Calculated properties

Ba2InAlO5 (space group P63/mmc, no. 194), holes
functional: r²SCAN + SOC
Seebeck coefficient at 300 K and a carrier concentration of 1e+18 cm⁻³: 718 μV K⁻¹
Seebeck coefficient at 300 K and a carrier concentration of 1e+19 cm⁻³: 521 μV K⁻¹
Seebeck coefficient at 300 K and a carrier concentration of 1e+20 cm⁻³: 330 μV K⁻¹
Seebeck coefficient at 300 K and a carrier concentration of 1e+21 cm⁻³: 156 μV K⁻¹

Ca2Zn6Ge3 (space group P-62m, no. 189)
functional: r2SCAN
resistivity temperature coefficient α at 300 K: 0.35 % per K
electrical resistivity at 77 K: 11 μΩ-cm
resistivity of a 8 nm nanowire along the most favorable of the three axes at 300 K: 42 μΩ-cm
300 K current-weighted mean free path of conduction electrons: 6.0 nm
Drude scattering time τ at 300 K: 9.0 fs
carrier thermal conductivity at 300 K according to the Wiedemann–Franz law: 13 W/(m K)

BaCa2As2 (space group P-3m1, no. 164), T = 300 K
functional: r²SCAN+rVV10
κph: 3.4 W/(m K)
lattice thermal conductivity κ_pure of isotopically pure material: 3.5 W/(m K)
lattice thermal conductivity at a grain size of 100 nm: 2.3 W/(m K)
phonon thermal diffusivity Dph: 2.8 mm²/s
volumetric heat capacity at constant volume: 1.22 MJ/(m³ K)
anharmonic linewidth/frequency (heat-capacity-weighted, %): 1.5

Na2PtS2 (space group Cmc21, no. 36)
functional: r2SCAN
first-neighbor distance r(Pt–S): 2.36 angstrom
first-neighbor distance r(Na–S): 2.82 angstrom

AuGa5Te8 (space group C2)
functional: HSE06 + SOC
undoped σ/τ along the least conducting axis at 300 K: 0.00011 ×10¹⁸ per Ω m s
undoped σ/τ along the least conducting axis at 600 K: 0.028 ×10¹⁸ per Ω m s
undoped σ/τ along the least conducting axis at 900 K: 0.26 ×10¹⁸ per Ω m s

CoPtIrO6 (space group P-31c, no. 163), T = 300 K
functional: r²SCAN+U
median velocity of phonons carrying heat along the best-conducting direction: 1.9 km s⁻¹
median τ of heat-carrying phonons along the κ_max direction: 13 ps

BaPdAs (space group P-6m2, no. 187)
functional: r²SCAN+rVV10
V/N: 26 Å³/atom

K2PtC2 (space group P-3m1, no. 164)
functional: r2SCAN
highest polar longitudinal optical phonon frequency: 558 1/cm